DFT results

perovskite (BaTiO3)_8 containing 1 Ba-site La and 1 O-site N, most stable configuration found, fully relaxed, monoclinic Cm, pseudocubic a ≤ b ≤ c
functional: PBEsol on r2SCAN+rVV10 geometries
remark: not checked against measurements
mean Born effective charge of N along a: -2.60 e
mean Born effective charge of N along b: -2.60 e
mean Born effective charge of N along c: -5.86 e